Simulation summary

| formula | system | theory | remark | result |
|---|---|---|---|---|
| low-density amorphous InGaZnO4 (5.24 g/cm³) with one O atom replaced by Cl | mean over sites, EF = Ec, versus ½Cl2 and ½O2 | HISS | a learned potential made the glass; not checked against measurements | formation energy (charge +1) 2.02 eV |
| cyclo[C(CH(CH3)2)CH2CH2CH(CH3)CH2CH2] adsorbed on Ru(10-11) | - | RPBE//rev-vdW-DF2 | the same calculation in rev-vdW-DF2 missed its lab check | formation energy (against CH4(g) and H2(g)) 9.40 eV |